{"formula": "La4Cu4O4SSe3", "sg": "P4mm, tetragonal", "case": "neutral selenium vacancy (site 2 of 2), 32-atom cell", "xc": "HSE06", "mean outward relaxation of the nearest neighbours around the defect [Å]": -0.270, "largest displacement of a host atom [Å]": 0.279}
{"formula": "Y2Nb2C3", "sg": "P-1, triclinic", "case": "neutral yttrium antisite on the niobium site, 35-atom cell", "xc": "r2SCAN", "mean outward relaxation of the nearest neighbours around the defect [Å]": 0.154, "largest displacement of a host atom [Å]": 0.202}
{"formula": "Cr4NiGaS8", "sg": "F-43m, cubic", "case": "neutral sulfur antisite on the chromium site, 28-atom cell", "xc": "PBEsol", "mean outward relaxation of the nearest neighbours around the defect [Å]": 0.045, "largest displacement of a host atom [Å]": 0.067}
{"formula": "La2Pt3Zn2", "sg": "P21/m", "case": "neutral La vacancy (12-fold site), 28-atom cell", "xc": "PBEsol", "mean outward relaxation of the nearest neighbours around the defect [Å]": -0.117, "largest displacement of a host atom [Å]": 0.289}
{"formula": "Sr2Pt4Zn3Ga", "sg": "P-4m2", "case": "neutral Ga-on-Zn antisite (4-fold site), 30-atom cell", "xc": "r2SCAN", "mean outward relaxation of the nearest neighbours around the defect [Å]": -0.031, "largest displacement of a host atom [Å]": 0.035}
{"formula": "NbW2S4Te2", "sg": "P1", "case": "neutral W-on-Te antisite (site 1 of 2), 36-atom cell", "xc": "r2SCAN+rVV10", "mean outward relaxation of the nearest neighbours around the defect [Å]": -0.028, "largest displacement of a host atom [Å]": 0.194}
{"formula": "Fe5GaAl2", "sg": "I4/mmm", "case": "neutral Al vacancy, 32-atom cell", "xc": "PBEsol", "mean outward relaxation of the nearest neighbours around the defect [Å]": -0.148, "largest displacement of a host atom [Å]": 0.150}
{"formula": "Sc3Si5", "sg": "P1, triclinic", "case": "neutral scandium vacancy (8-fold site), 32-atom cell", "xc": "r2SCAN", "mean outward relaxation of the nearest neighbours around the defect [Å]": -0.097, "largest displacement of a host atom [Å]": 0.185}